Calculated properties

O on C's site near the interface of nitrided SiO2 on the polar faces of 4H-SiC, 6.8 Å into the 4H-SiC from interface 1 (4H-SiC Si face (0001), SiO<sub>2</sub> nitrided) by r²SCAN (remark: one site in one model; the same calculation in HSE06 missed its lab check) → +2/+1 CTL referenced to the 4H-SiC VBM 1.56 eV, +1/0 CTL referenced to the 4H-SiC VBM 1.88 eV